Task: estimate the mBEEF result for CH3F2NOS [No. 2] (remark: doubtful).
Answer: harmonic average of the effective mass of holes over crystal directions 7.387 m0

Task: estimate the BLYP result for MgAlInHfO6 [No. 146].
Answer: harmonic average of the effective mass of holes over crystal directions 2.761 m0